Relaxed structures from a DFT study of an N dangling bond (backed by three Ga) near the interface of Si3N4 on GaN(1-100)

They can include metastable forms and reference structures, such as a clean host or a free molecule. Learned potentials proposed many of the starting structures, and made any amorphous part.

A periodic cell (Ga80H17N150Si50, charge -1), relaxed in HSE06:
297
Lattice="12.7344 0 0 0 10.3688 0 -0.7444 -0.0573 24.4299" pbc="T T T"
Ga 4.685 2.421 0.453
Ga 10.938 2.439 0.525
Ga 7.785 2.595 0.452
N 4.559 4.471 0.529
N 1.427 9.609 0.618
Ga 1.466 2.528 0.66
N 1.293 4.578 0.699
N 7.691 4.61 0.7
N 10.843 9.692 0.689
N 10.827 4.46 0.75
Ga 1.279 7.688 0.913
Ga 10.835 7.727 0.93
Ga 4.552 7.752 0.932
N 4.734 9.692 0.855
Ga 7.713 7.714 0.963
N 7.768 9.653 0.978
N 9.337 1.951 1.539
Ga 12.54 10.336 1.52
N 3.094 1.933 1.597
N 12.541 1.922 1.55
N 6.254 1.992 1.578
Ga 2.953 5.137 1.58
Ga 3.031 10.341 1.639
Ga 9.354 0.013 1.735
Ga 6.104 5.13 1.688
Ga 9.278 5.14 1.74
Ga 12.442 5.147 1.694
Ga 6.221 0.055 1.795
N 2.914 7.088 1.754
N 6.103 7.066 1.838
N 12.414 7.105 1.847
N 9.282 7.079 1.877
Ga 12.521 2.543 3.432
Ga 3.023 2.561 3.447
Ga 9.339 2.558 3.445
N 2.971 4.516 3.44
N 12.526 9.722 3.419
Ga 6.181 2.573 3.458
N 6.128 4.512 3.509
N 9.306 4.499 3.545
N 12.491 4.496 3.509
N 2.977 9.702 3.472
Ga 2.938 7.738 3.573
Ga 6.129 7.753 3.623
Ga 9.311 7.754 3.65
Ga 12.478 7.763 3.621
N 6.167 9.716 3.585
N 9.355 9.717 3.55
N 1.397 1.935 4.36
N 4.591 1.934 4.405
N 7.762 1.935 4.406
N 10.938 1.929 4.384
Ga 1.371 5.142 4.406
Ga 4.536 5.156 4.435
Ga 1.376 10.35 4.383
Ga 10.962 10.349 4.426
Ga 4.553 10.351 4.446
Ga 10.91 5.144 4.463
Ga 7.717 5.155 4.466
N 1.352 7.102 4.479
N 4.524 7.11 4.494
N 7.713 7.107 4.527
N 10.902 7.101 4.531
Ga 7.763 10.356 4.475
Ga 1.385 2.56 6.232
N 1.38 4.514 6.249
N 1.375 9.703 6.224
Ga 4.574 2.569 6.265
Ga 7.75 2.566 6.273
Ga 10.938 2.555 6.255
N 4.552 4.523 6.269
N 7.725 4.515 6.29
N 10.914 4.506 6.291
Ga 1.364 7.743 6.307
Ga 10.907 7.741 6.348
Ga 4.542 7.753 6.324
Ga 7.721 7.75 6.348
N 4.545 9.71 6.268
N 7.753 9.705 6.283
N 10.952 9.7 6.26
Ga 6.149 -0.012 7.176
N -0.196 1.92 7.181
N 2.967 1.934 7.168
N 6.158 1.941 7.199
N 9.354 1.924 7.178
Ga -0.214 5.135 7.198
Ga 9.314 5.143 7.228
Ga 2.965 5.155 7.207
Ga 6.138 5.156 7.231
N 2.95 7.109 7.219
N 6.127 7.113 7.243
N 9.308 7.097 7.245
N 12.51 7.092 7.218
Ga -0.193 10.334 7.191
Ga 2.952 10.348 7.183
Ga 9.353 10.339 7.181
Ga 2.98 2.58 9.028
Ga 9.351 2.552 9.043
N -0.208 4.486 9.028
N 2.98 4.532 9.044
Ga -0.242 7.725 9.049
N -0.181 9.681 9.021
N 2.96 9.708 9.007
N 6.152 9.722 8.977
N 9.344 9.679 8.984
Ga -0.189 2.533 9.052
Ga 6.164 2.578 9.081
N 6.147 4.529 9.059
N 9.3 4.503 9.057
Ga 9.282 7.727 9.085
Ga 2.956 7.754 9.051
Ga 6.132 7.77 9.083
Ga 4.571 0.039 9.888
Ga 7.752 -0.01 9.893
N 10.893 7.048 9.94
N 1.352 7.091 9.946
Ga 10.934 10.289 9.911
N 1.416 1.907 9.987
N 7.785 1.945 9.959
N 10.954 1.876 9.962
N 4.535 1.989 9.972
Ga 1.381 5.129 9.964
Ga 10.912 5.094 9.95
Ga 4.578 5.165 10.02
Ga 7.71 5.15 10.047
N 4.534 7.121 9.979
N 7.694 7.104 10.036
Ga 1.402 10.32 9.995
N 4.615 9.765 11.648
N 10.949 9.585 11.687
N 7.752 9.678 11.651
Ga 1.474 2.517 11.84
Ga 10.965 2.454 11.827
N 10.906 4.399 11.75
N 1.408 4.464 11.783
Ga 10.831 7.645 11.767
Ga 1.3 7.734 11.755
Ga 4.493 7.821 11.787
Ga 7.735 2.581 11.878
Ga 4.634 2.651 11.9
N 4.606 4.616 11.875
N 7.667 4.556 11.898
Ga 7.64 7.768 11.904
N 1.433 9.689 11.853
Ga 6.223 0.14 12.579
N 6.177 1.98 12.609
N -0.299 6.959 12.635
Ga 9.35 10.149 12.616
N -0.095 1.853 12.748
Ga -0.232 4.957 12.704
N 2.853 7.093 12.705
Ga -0.228 10.248 12.741
N 9.391 1.735 12.784
Ga 9.329 4.954 12.781
Ga 2.955 5.156 12.758
N 9.271 6.942 12.766
Ga 3.155 10.334 12.768
N 5.999 7.347 12.938
N 3.024 1.922 12.983
Ga 6.127 5.254 13.038
N 3.852 9.155 14.142
H 11.979 9.871 14.136
Si 2.68 7.975 14.226
N 8.992 9.204 14.214
Si -0.293 7.416 14.3
Si 5.47 8.538 14.339
N 9.316 3.885 14.368
N -0.302 4.046 14.352
N 3.177 4.343 14.415
Si 9.282 7.544 14.44
N 6.392 9.933 14.375
Si 9.58 2.19 14.497
Si -0.104 2.383 14.454
Si 2.919 2.658 14.643
N 1.064 8.443 14.617
N 6.022 4.997 15.001
N 10.886 7.493 14.962
N 11.17 1.782 15.12
Si 7.885 10.038 15.181
N 1.4 2.15 15.399
N 0.289 6.289 15.434
H 11.173 0.854 15.523
Si 4.483 4.413 15.525
N 8.425 6.32 15.492
N 8.601 1.221 15.632
N 2.88 7.149 15.696
N 4.249 2.659 15.829
Si 9.181 4.683 15.847
Si -0.361 4.823 15.849
N 5.583 7.575 15.759
H 10.941 7.251 15.942
Si 6.759 6.298 16.025
Si 1.28 7.449 16.094
H 7.343 3.501 16.408
N 10.777 4.853 16.517
N 7.715 9.04 16.547
Si 4.204 7.116 16.689
H 6.745 8.759 16.659
N 2.223 0.114 16.909
N 8.251 3.557 16.87
N 4.267 5.373 16.989
Si 1.614 1.762 17.134
H 1.575 4.867 17.122
N 0.637 4.502 17.24
Si 8.651 1.881 17.28
Si 4.41 2.247 17.479
N 0.793 8.027 17.572
H 9.91 9.785 17.622
N 6.61 6.26 17.903
Si 1.034 9.726 17.863
N 12.041 9.949 17.95
N 4.772 0.608 18.043
Si 8.527 9.471 17.954
Si 10.864 5.337 18.125
N 3.843 8.101 18.081
Si 3.426 9.845 18.104
N 2.835 2.521 18.154
N 5.612 3.292 18.247
Si 5.372 5.093 18.25
N 7.733 0.672 18.302
N 0.232 1.997 18.274
N 10.093 2.114 18.282
N 10.908 7.031 18.317
Si 12.079 8.214 18.468
Si 11.495 1.051 18.705
Si 0.366 3.696 18.725
H 2.331 6.192 18.859
Si 6.206 0.281 19.021
N 9.334 5.129 18.976
N 8.459 8.077 18.97
N 11.571 4.214 19.245
N 2.087 9.846 19.245
Si 6.854 7.51 19.268
Si 9.957 3.515 19.407
Si 9.533 6.837 19.389
Si 3.419 7 19.406
N 6.042 9.011 19.401
N 4.76 5.852 19.71
Si 5.786 2.772 19.908
Si 2.75 2.887 19.866
N 1.561 4.172 19.924
H 7.498 4.351 19.894
N -0.151 8.369 20.079
H 5.339 8.935 20.129
N 11.048 0.463 20.365
N 6.015 1.178 20.511
N 4.305 3.267 20.513
Si 1.479 8.923 20.519
N 6.949 3.844 20.591
N 2.814 7.826 20.811
N 9.442 2.83 20.932
H 12.063 3.346 20.948
N 2.1 1.815 21.007
N 9.965 6.882 21.012
N 6.872 7.232 21.001
Si 4.774 4.801 21.112
H 10.672 6.175 21.222
Si 11.869 9.509 21.166
H 6.961 6.271 21.291
H 2.748 1.136 21.375
Si 1.745 4.978 21.47
Si 10.612 1.709 21.556
N -0.649 2.541 21.564
N 0.69 9.771 21.813
Si 8.017 3.235 21.877
N 3.346 5.221 21.882
Si 0.945 2.321 22.154
Si 5.883 1.013 22.296
N 1.158 6.385 22.366
Si 9.773 7.826 22.385
Si 6.932 8.267 22.439
H 11.564 3.912 22.469
Si 2.62 7.442 22.499
N 10.967 9.058 22.525
N 8.508 9.031 22.647
N 1.21 3.916 22.668
N 5.575 4.853 22.685
N 5.74 9.591 22.673
N 7.112 2.108 22.909
N 8.444 4.602 22.859
N 11.45 4.852 22.868
N 2.686 9.179 23.106
N 10.128 1.319 23.194
N 4.428 1.255 23.305
Si 0.327 5.195 23.433
Si 4.072 5.295 23.434
Si 9.827 10.019 23.384
Si 1.214 10.076 23.385
Si 6.99 5.334 23.523
Si 4.182 9.922 23.532
N 1.014 1.385 23.563
Si 9.948 5.159 23.581
N 6.89 7.031 23.646
N 9.883 6.821 23.733
N 3.742 6.926 23.682
H 0.006 6.815 24.086
H 6.963 9.85 24.424

A periodic cell (Ga80H17N150Si50, net moment 1 μB), relaxed in HSE06:
297
Lattice="12.7344 0 0 0 10.3688 0 -0.7444 -0.0573 24.4299" pbc="T T T"
Ga 4.685 2.42 0.456
Ga 10.94 2.439 0.529
Ga 7.786 2.592 0.455
N 4.559 4.469 0.527
N 1.428 9.607 0.615
Ga 1.466 2.528 0.662
N 10.829 4.457 0.75
N 1.294 4.575 0.697
N 7.692 4.607 0.7
N 10.845 9.691 0.69
Ga 1.28 7.686 0.912
Ga 4.554 7.749 0.934
Ga 10.836 7.726 0.932
N 4.734 9.689 0.856
Ga 7.714 7.711 0.968
N 7.769 9.649 0.981
N 9.339 1.948 1.541
Ga 12.542 10.334 1.519
N 3.095 1.929 1.598
N 12.543 1.919 1.552
N 6.254 1.988 1.578
Ga 2.953 5.133 1.578
Ga 3.031 10.338 1.639
Ga 9.355 0.01 1.736
Ga 6.104 5.125 1.687
Ga 9.279 5.136 1.74
Ga 12.444 5.144 1.693
Ga 6.221 0.051 1.796
N 2.914 7.084 1.753
N 6.103 7.061 1.839
N 12.416 7.102 1.846
N 9.284 7.074 1.878
Ga 12.522 2.538 3.432
Ga 3.023 2.556 3.446
Ga 9.34 2.553 3.444
N 2.97 4.511 3.439
N 12.528 9.716 3.419
Ga 6.182 2.567 3.456
N 6.128 4.506 3.509
N 9.306 4.493 3.546
N 12.492 4.49 3.509
N 2.977 9.696 3.472
Ga 2.938 7.732 3.57
Ga 6.129 7.747 3.622
Ga 9.313 7.748 3.649
Ga 12.479 7.757 3.619
N 6.167 9.71 3.586
N 9.357 9.711 3.552
N 1.398 1.929 4.363
N 4.591 1.927 4.406
N 7.762 1.928 4.407
N 10.939 1.923 4.386
Ga 1.371 5.136 4.403
Ga 4.535 5.149 4.431
Ga 1.377 10.344 4.381
Ga 4.553 10.345 4.443
Ga 10.964 10.343 4.422
Ga 7.717 5.148 4.462
Ga 10.912 5.138 4.459
N 1.352 7.095 4.479
N 4.523 7.103 4.493
N 7.713 7.099 4.526
N 10.904 7.094 4.531
Ga 7.763 10.349 4.472
Ga 1.386 2.553 6.23
N 1.375 9.696 6.226
Ga 10.939 2.548 6.252
Ga 4.573 2.561 6.261
Ga 7.751 2.558 6.269
N 1.38 4.507 6.25
N 4.551 4.514 6.269
N 7.725 4.506 6.289
N 10.915 4.499 6.291
Ga 1.363 7.736 6.302
Ga 4.54 7.745 6.318
Ga 7.721 7.741 6.341
Ga 10.909 7.734 6.343
N 4.545 9.701 6.268
N 7.754 9.696 6.284
N 10.955 9.692 6.26
N -0.196 1.913 7.184
N 2.968 1.927 7.172
N 6.158 1.931 7.199
N 9.354 1.916 7.181
Ga -0.213 5.128 7.194
Ga 2.964 5.146 7.202
Ga 6.137 5.146 7.221
Ga 9.315 5.133 7.221
N 2.948 7.101 7.219
N 6.126 7.102 7.238
N 9.309 7.087 7.241
N 12.51 7.086 7.22
Ga -0.193 10.327 7.187
Ga 2.951 10.341 7.176
Ga 6.149 10.347 7.166
Ga 9.356 10.332 7.171
Ga -0.188 2.529 9.047
Ga 9.35 2.543 9.039
Ga 2.981 2.573 9.024
N -0.209 4.482 9.03
N 2.979 4.524 9.045
Ga -0.241 7.719 9.044
Ga 2.951 7.746 9.043
N -0.181 9.675 9.027
N 2.958 9.7 9.006
N 6.151 9.71 8.975
N 9.35 9.669 8.98
Ga 6.162 2.567 9.071
N 6.145 4.517 9.055
N 9.301 4.493 9.057
Ga 9.285 7.717 9.071
Ga 6.127 7.757 9.067
Ga 4.566 0.029 9.873
Ga 7.756 -0.022 9.866
Ga 10.912 5.087 9.944
N 10.89 7.043 9.941
Ga 10.937 10.285 9.904
N 1.416 1.904 9.992
N 7.783 1.932 9.964
N 10.954 1.87 9.967
N 4.537 1.978 9.978
Ga 1.381 5.125 9.96
Ga 4.576 5.15 10.011
Ga 7.708 5.131 10.032
N 1.349 7.087 9.952
N 4.532 7.107 9.972
N 7.693 7.087 10.024
Ga 1.403 10.319 9.99
N 4.615 9.748 11.64
N 7.758 9.656 11.633
N 10.944 9.586 11.697
Ga 1.476 2.522 11.836
Ga 10.974 2.457 11.821
N 10.907 4.401 11.753
N 1.407 4.472 11.786
Ga 10.829 7.644 11.756
Ga 1.298 7.735 11.754
Ga 4.481 7.804 11.765
Ga 4.631 2.636 11.898
Ga 7.724 2.568 11.871
N 7.662 4.539 11.893
N 4.606 4.602 11.875
Ga 7.63 7.738 11.865
N 1.436 9.689 11.856
Ga 6.222 0.123 12.514
N 6.174 1.955 12.63
N -0.315 6.975 12.647
Ga 9.343 10.168 12.572
Ga -0.23 4.969 12.707
N 2.853 7.1 12.711
Ga -0.218 10.268 12.738
N 9.392 1.73 12.793
N -0.093 1.869 12.754
Ga 9.324 4.926 12.769
Ga 2.956 5.154 12.759
N 9.263 6.926 12.77
Ga 3.158 10.33 12.762
N 5.997 7.322 12.92
N 3.026 1.914 12.984
Ga 6.123 5.218 13.033
N 3.894 9.148 14.148
H 11.99 9.904 14.135
Si 2.688 7.984 14.232
N 8.884 9.178 14.193
Si -0.312 7.487 14.293
Si 5.483 8.455 14.302
N 6.493 9.831 14.297
N 9.307 3.879 14.371
N -0.29 4.07 14.357
N 3.177 4.339 14.414
Si 9.246 7.475 14.434
Si 9.593 2.192 14.5
Si -0.094 2.404 14.46
Si 2.92 2.653 14.643
N 1.075 8.467 14.617
N 10.845 7.708 14.943
N 6.024 4.978 14.997
N 11.177 1.8 15.126
Si 7.88 10.076 15.26
N 1.401 2.157 15.4
N 0.195 6.355 15.446
Si 4.482 4.401 15.525
N 8.416 6.308 15.496
H 11.197 0.898 15.583
N 8.627 1.214 15.654
N 2.862 7.133 15.69
N 4.253 2.649 15.825
N 5.587 7.557 15.754
Si 9.178 4.663 15.858
Si -0.376 4.851 15.851
Si 6.743 6.264 16.037
H 10.906 7.628 15.954
Si 1.263 7.461 16.094
H 7.332 3.487 16.424
N 10.764 4.86 16.514
N 7.701 9.068 16.589
Si 4.191 7.108 16.688
H 6.76 8.688 16.655
N 2.223 0.119 16.906
N 8.244 3.546 16.875
N 4.27 5.369 16.983
Si 1.617 1.767 17.139
H 1.578 4.878 17.105
N 0.633 4.531 17.23
Si 8.66 1.888 17.325
Si 4.41 2.247 17.481
N 0.793 8.037 17.574
H 9.9 9.79 17.653
N 6.612 6.249 17.897
Si 1.037 9.733 17.867
N 12.042 9.959 17.949
N 4.776 0.607 18.033
Si 8.521 9.48 18.006
Si 10.858 5.356 18.121
N 3.842 8.102 18.069
Si 3.427 9.848 18.101
N 2.837 2.529 18.151
N 5.615 3.291 18.244
N 7.733 0.686 18.328
N 0.235 2.014 18.27
N 10.104 2.126 18.293
Si 5.369 5.088 18.253
N 10.897 7.051 18.308
Si 12.082 8.222 18.478
Si 11.506 1.06 18.719
Si 0.37 3.717 18.719
H 2.343 6.193 18.853
Si 6.194 0.283 19.034
N 9.332 5.138 18.974
N 8.446 8.071 18.982
N 11.576 4.237 19.236
N 2.092 9.852 19.244
Si 6.84 7.503 19.282
Si 9.968 3.533 19.421
Si 9.533 6.843 19.4
Si 3.422 7.007 19.407
N 6.033 9.009 19.406
N 4.772 5.867 19.708
Si 5.787 2.776 19.912
Si 2.75 2.898 19.866
N 1.564 4.184 19.916
H 7.505 4.349 19.894
N -0.146 8.374 20.083
H 5.356 8.943 20.161
N 11.049 0.465 20.366
N 6.001 1.18 20.515
N 4.306 3.282 20.504
Si 1.485 8.932 20.524
N 6.955 3.842 20.589
N 2.819 7.832 20.809
N 9.451 2.839 20.937
N 2.109 1.823 21.006
H 12.069 3.364 20.961
N 9.977 6.887 21.015
N 6.872 7.231 21.011
Si 4.776 4.811 21.114
H 10.685 6.181 21.227
Si 11.873 9.512 21.172
H 6.955 6.271 21.303
H 2.771 1.162 21.386
Si 1.745 4.988 21.468
Si 10.618 1.714 21.56
N -0.64 2.541 21.552
N 0.693 9.782 21.811
Si 8.02 3.237 21.881
N 3.347 5.231 21.878
Si 0.951 2.326 22.154
Si 5.883 1.014 22.304
N 1.158 6.393 22.363
Si 9.777 7.828 22.391
Si 6.935 8.269 22.45
H 11.564 3.912 22.476
Si 2.623 7.444 22.5
N 10.972 9.061 22.529
N 8.511 9.033 22.648
N 1.21 3.924 22.661
N 5.576 4.855 22.684
N 5.742 9.592 22.675
N 7.114 2.108 22.908
N 8.445 4.605 22.859
N 11.45 4.854 22.864
N 2.688 9.181 23.103
N 10.133 1.322 23.194
N 4.427 1.255 23.306
Si 0.328 5.2 23.432
Si 4.071 5.296 23.435
Si 9.831 10.021 23.386
Si 1.217 10.08 23.385
Si 6.991 5.334 23.526
Si 4.183 9.921 23.534
N 1.019 1.389 23.562
Si 9.949 5.159 23.582
N 9.885 6.821 23.735
N 3.743 6.927 23.683
N 6.892 7.031 23.651
H 0.002 6.807 24.088
H 6.965 9.847 24.427

A periodic cell (Ga80H17N150Si50, charge +2, net moment 1 μB), relaxed in HSE06:
297
Lattice="12.7344 0 0 0 10.3688 0 -0.7444 -0.0573 24.4299" pbc="T T T"
H 7.714 9.905 -0.002
Ga 4.692 2.407 0.474
Ga 10.939 2.45 0.549
Ga 7.788 2.591 0.459
N 4.553 4.455 0.546
N 1.423 9.601 0.611
Ga 1.467 2.52 0.689
N 10.829 4.464 0.741
N 1.3 4.569 0.665
N 7.684 4.606 0.694
N 10.844 9.697 0.693
N 4.739 9.681 0.849
Ga 1.276 7.69 0.935
Ga 4.559 7.737 0.915
Ga 10.827 7.731 0.939
Ga 7.713 7.709 0.967
N 7.771 9.646 0.981
N 9.339 1.949 1.544
Ga 12.534 10.333 1.53
N 3.097 1.921 1.61
N 12.546 1.918 1.557
N 6.259 1.979 1.583
Ga 2.951 5.128 1.587
Ga 9.351 0.01 1.743
Ga 6.106 5.12 1.698
Ga 9.273 5.135 1.742
Ga 12.441 5.138 1.696
N 2.913 7.08 1.739
Ga 3.041 10.331 1.65
Ga 6.226 0.042 1.8
N 6.098 7.055 1.832
N 12.416 7.099 1.842
N 9.28 7.071 1.879
Ga 12.524 2.534 3.445
N 2.967 4.506 3.44
N 12.529 9.711 3.419
Ga 9.339 2.55 3.451
Ga 3.025 2.551 3.459
Ga 6.183 2.561 3.463
N 6.128 4.499 3.514
N 9.306 4.489 3.545
N 12.494 4.486 3.505
N 2.979 9.688 3.474
Ga 2.941 7.725 3.57
Ga 6.127 7.741 3.62
Ga 12.478 7.753 3.623
N 6.167 9.703 3.588
N 9.357 9.707 3.554
Ga 9.309 7.744 3.651
N 1.401 1.923 4.37
N 4.594 1.92 4.413
N 7.763 1.922 4.413
N 10.939 1.918 4.39
Ga 1.371 5.132 4.408
Ga 4.536 5.143 4.433
Ga 1.378 10.338 4.383
Ga 4.555 10.338 4.446
Ga 10.963 10.338 4.424
Ga 7.717 5.144 4.465
Ga 10.91 5.134 4.459
N 1.354 7.09 4.476
N 4.522 7.096 4.491
N 7.71 7.094 4.526
N 10.904 7.089 4.529
Ga 7.763 10.343 4.474
Ga 1.387 2.549 6.236
N 1.376 9.691 6.227
Ga 10.938 2.544 6.255
Ga 4.575 2.558 6.264
Ga 7.751 2.554 6.27
N 1.38 4.502 6.254
N 4.551 4.509 6.272
N 7.724 4.501 6.293
N 10.915 4.494 6.293
Ga 1.364 7.731 6.301
Ga 4.539 7.739 6.317
Ga 7.72 7.736 6.34
Ga 10.909 7.728 6.341
N 4.546 9.696 6.272
N 7.754 9.691 6.287
N 10.956 9.687 6.261
N -0.196 1.908 7.187
N 2.974 1.922 7.183
N 6.159 1.926 7.211
N 9.35 1.91 7.191
Ga -0.214 5.126 7.192
Ga 2.965 5.143 7.202
Ga 6.138 5.144 7.219
Ga 9.315 5.129 7.219
N 2.949 7.097 7.221
N 6.126 7.099 7.242
N 9.309 7.082 7.242
N 12.511 7.082 7.22
Ga -0.191 10.323 7.185
Ga 2.951 10.335 7.173
Ga 6.15 10.341 7.165
Ga 9.358 10.325 7.167
Ga -0.187 2.528 9.042
Ga 9.357 2.541 9.037
Ga 2.977 2.573 9.024
N -0.208 4.48 9.033
Ga -0.239 7.717 9.04
Ga 2.949 7.743 9.041
N -0.178 9.673 9.028
N 2.96 9.699 9.008
N 6.154 9.709 8.982
N 9.353 9.667 8.981
Ga 6.162 2.573 9.063
N 2.982 4.521 9.052
N 6.145 4.516 9.062
N 9.298 4.487 9.063
Ga 9.289 7.712 9.066
Ga 6.127 7.752 9.066
Ga 4.562 0.016 9.864
Ga 10.914 5.088 9.941
N 10.89 7.042 9.943
Ga 7.764 10.333 9.856
Ga 10.942 10.283 9.899
N 1.419 1.904 9.994
N 7.774 1.926 9.987
N 10.953 1.869 9.972
N 4.548 1.976 10.002
Ga 1.379 5.127 9.957
Ga 7.71 5.132 10.028
Ga 4.575 5.157 10.007
N 1.349 7.088 9.955
N 4.532 7.108 9.979
N 7.695 7.082 10.028
Ga 1.402 10.318 9.986
N 7.778 9.643 11.631
N 4.608 9.744 11.638
N 10.951 9.588 11.696
Ga 1.46 2.53 11.829
Ga 10.992 2.465 11.817
Ga 7.83 2.596 11.843
N 10.907 4.405 11.756
N 1.407 4.476 11.788
Ga 10.832 7.646 11.752
Ga 1.296 7.738 11.752
Ga 4.473 7.794 11.77
Ga 4.533 2.672 11.867
N 7.663 4.537 11.907
N 4.606 4.611 11.887
Ga 7.642 7.719 11.862
N 1.44 9.693 11.858
N 6.175 1.891 12.432
Ga 6.227 0.002 12.495
Ga 9.362 10.166 12.572
Ga -0.23 4.981 12.706
N -0.319 6.985 12.653
N 2.848 7.105 12.718
Ga -0.212 10.269 12.737
N 9.391 1.734 12.797
N -0.092 1.87 12.755
Ga 9.336 4.936 12.78
Ga 2.942 5.168 12.769
N 9.267 6.926 12.783
Ga 3.145 10.323 12.764
N 6 7.341 12.93
N 3.036 1.919 12.981
Ga 6.119 5.259 13.045
H 11.991 9.914 14.134
Si 2.679 7.988 14.24
N 3.88 9.155 14.154
N 8.892 9.182 14.194
Si -0.32 7.516 14.292
Si 5.47 8.481 14.328
N 6.461 9.881 14.31
N 9.299 3.881 14.377
N -0.291 4.076 14.353
N 3.174 4.345 14.418
Si 9.237 7.472 14.445
Si 9.6 2.199 14.51
Si -0.091 2.41 14.458
Si 2.92 2.661 14.645
N 1.07 8.481 14.626
N 10.832 7.766 14.946
N 6.02 4.986 15.002
N 11.182 1.801 15.126
Si 7.87 10.086 15.254
N 1.407 2.152 15.39
N 0.162 6.378 15.447
Si 4.477 4.411 15.532
N 8.409 6.31 15.51
H 11.203 0.895 15.573
N 8.624 1.221 15.648
N 2.849 7.129 15.695
N 4.269 2.648 15.807
Si -0.388 4.864 15.839
N 5.579 7.566 15.766
Si 9.172 4.664 15.869
H 10.897 7.747 15.961
Si 6.734 6.273 16.055
Si 1.25 7.466 16.099
H 7.313 3.51 16.487
N 10.76 4.861 16.516
N 7.7 9.066 16.576
Si 4.178 7.11 16.695
H 6.752 8.71 16.663
N 2.228 0.111 16.909
N 8.247 3.55 16.891
N 4.265 5.372 16.991
Si 1.626 1.757 17.122
H 1.588 4.878 17.065
N 0.641 4.541 17.199
Si 8.66 1.89 17.326
Si 4.425 2.244 17.468
N 0.794 8.038 17.586
H 9.906 9.791 17.635
N 6.592 6.254 17.923
Si 1.042 9.732 17.874
N 4.783 0.608 18.029
Si 8.527 9.481 17.991
N 12.045 9.962 17.961
N 2.845 2.53 18.126
Si 10.863 5.361 18.121
N 3.838 8.1 18.08
Si 3.435 9.848 18.105
N 5.628 3.294 18.226
N 7.739 0.685 18.317
N 0.245 2.016 18.252
N 10.106 2.127 18.295
Si 5.351 5.087 18.275
N 10.905 7.053 18.315
Si 12.084 8.225 18.489
Si 11.514 1.074 18.703
Si 0.377 3.721 18.673
H 2.311 6.211 18.842
Si 6.202 0.282 19.03
N 9.344 5.141 18.981
N 8.456 8.077 18.974
N 11.591 4.231 19.227
Si 6.853 7.515 19.283
N 2.101 9.856 19.252
Si 9.975 3.539 19.42
Si 9.538 6.848 19.404
Si 3.404 7.001 19.406
N 6.035 9.012 19.395
N 4.712 5.831 19.74
Si 2.771 2.895 19.834
Si 5.823 2.769 19.891
N 1.568 4.175 19.881
H 7.522 4.37 19.901
N -0.146 8.389 20.097
H 5.373 8.946 20.163
N 11.092 0.519 20.384
N 6.029 1.177 20.51
N 4.329 3.244 20.468
Si 1.487 8.941 20.528
N 6.982 3.828 20.577
H -0.557 3.239 20.815
N 2.797 7.804 20.819
N 2.182 1.818 21.01
N 9.487 2.867 20.958
N 9.973 6.899 21.018
N 6.864 7.234 21.004
Si 4.729 4.758 21.132
H 10.667 6.183 21.243
Si 11.881 9.529 21.185
H 6.892 6.272 21.298
H 2.909 1.249 21.426
Si 1.698 5.003 21.408
N -0.566 2.514 21.528
Si 10.619 1.732 21.588
N 0.703 9.803 21.822
Si 8.025 3.242 21.884
N 3.273 5.016 21.948
Si 1.013 2.244 22.142
Si 5.895 1.016 22.298
H 11.521 3.998 22.369
N 1.17 6.377 22.368
Si 9.771 7.84 22.392
Si 6.933 8.272 22.447
Si 2.607 7.484 22.518
N 10.969 9.075 22.527
N 1.036 3.913 22.563
N 8.509 9.046 22.647
N 5.554 4.857 22.677
N 5.742 9.596 22.669
N 11.409 4.893 22.825
N 7.125 2.109 22.907
N 8.428 4.617 22.856
N 2.694 9.184 23.107
N 10.16 1.334 23.208
N 4.428 1.261 23.297
Si 0.265 5.259 23.447
Si 9.83 10.03 23.394
Si 1.227 10.076 23.404
Si 4.05 5.259 23.454
Si 6.973 5.338 23.522
Si 4.197 9.929 23.536
N 1.075 1.395 23.582
Si 9.918 5.175 23.582
N 6.878 7.034 23.645
N 9.879 6.837 23.739
N 3.72 6.896 23.657
H -0.055 6.771 24.105
